We ran HSE06+D3(BJ) on C₂₄H₁₂B₂N₄S₄ in P-1 (at 0.5 GPa) and found that its calculated band gap is 1.27 eV.
We ran LAK on TaRuNi4 in F-43m and found that its calculated band gap is 0.00 eV.
We ran DFT-HSE06 on LiAu2F4 in Fd-3m and found that its calculated band gap is 0.00 eV.
When Ga3Al3Sb2PAs3 in Cm (+1.5% uniaxial strain along [100]) is calculated with evGW0@PBEsol, the calculated band gap is 1.37 eV.
When LiSc₂Ni in P4/mmm is calculated with DFT-r2SCAN, the calculated band gap is 0.00 eV.
We ran DFT-HSE06 on V6Cr5Ga in Immm and found that its calculated band gap is 0.00 eV.
We ran evGW0@PBEsol on B₈P₆SbAs in Amm2 (-1.2% uniaxial strain along [001]) and found that its calculated band gap is 1.46 eV.
We ran DSH on ordered Ga₀.₅In₀.₅CrO₄ in P-3m1 and found that its calculated band gap is 2.63 eV.
When TiP₂O₆F₂ in P-3 is calculated with HSE06+D3, the calculated band gap is 4.69 eV.
When Ti2Cl3Br3 in Amm2 (+3% biaxial strain in the (010) plane, other dimensions held) is calculated with HSE06+D3(BJ), the calculated band gap is 1.65 eV.
When Ti4Mn2Ir4NiPtAl4 in I-42m (on the lattice of Hf4Mn2Ir4NiPtAl4) is calculated with DFT-PBEsol, the calculated band gap is 0.00 eV.
When HfTe in P4/nmm (+1.2% biaxial strain in the (001) plane) is calculated with HISS, the calculated band gap is 0.00 eV.